Calculated properties

hcp nickel [P6₃/mmc, #194]
functional: GGA-PBE
remark: without LO-TO splitting
maximum zone-center phonon frequency (no LO-TO splitting): 283 cm^-1

ordered Hf₀.₅Zr₀.₅I₂Cl₂ [P2, #3]
functional: PBE+D3(BJ)
remark: without LO-TO splitting
maximum zone-center phonon frequency (no LO-TO splitting): 360 cm^-1

ordered Sn₀.₅Ge₀.₂₅Si₀.₂₅ [Pmm2, #25]
functional: GGA-PBE
remark: without LO-TO splitting
maximum zone-center phonon frequency (no LO-TO splitting): 329 cm^-1

C₃GeSi₃Sn [Cm, #8]
functional: PET-OMAD-S (machine-learned potential)
remark: without LO-TO splitting
maximum zone-center phonon frequency (no LO-TO splitting): 755 cm^-1

boron phosphide, sheet
functional: PET-OMAD-S+D3(BJ) (machine-learned potential)
remark: without LO-TO splitting
maximum zone-center phonon frequency (no LO-TO splitting): 962 cm^-1

ordered Hf₀.₂₅Zr₀.₅Ti₀.₂₅O₂ [I-42m, #121], -2% isotropic strain within the (110) plane
functional: MACE-MPA-0 (machine-learned potential)
remark: without LO-TO splitting
maximum zone-center phonon frequency (no LO-TO splitting): 723 cm^-1

Rb3Y2P3 [R-3m]
functional: PET-OMAD-S (machine-learned potential)
remark: without LO-TO splitting
maximum zone-center phonon frequency (no LO-TO splitting): 385 cm^-1

Al2NP [R3m], +0.8% uniaxial strain along [1-100]
functional: r²SCAN
remark: without LO-TO splitting
maximum zone-center phonon frequency (no LO-TO splitting): 657 cm^-1

diamond cubic Si [Fd-3m]
functional: rev-vdW-DF2
remark: without LO-TO splitting
maximum zone-center phonon frequency (no LO-TO splitting): 509 cm^-1
lab value: highest zone-centre phonon = 520.2 cm⁻¹ (diamond, single crystal, 298 K, Raman scattering)

WMoAl10 [P312]
functional: PET-OMat-S (machine-learned potential)
remark: without LO-TO splitting
maximum zone-center phonon frequency (no LO-TO splitting): 392 cm^-1

H₆LiNaSi [F-43m, #216], +0.5% strain applied along the [111] axis
functional: PET-OMAD-S (machine-learned potential)
remark: without LO-TO splitting
maximum zone-center phonon frequency (no LO-TO splitting): 1861 cm^-1

BaGeO3 [P63mc]
functional: MACE-MPA-0 (machine-learned potential)
remark: without LO-TO splitting
maximum zone-center phonon frequency (no LO-TO splitting): 628 cm^-1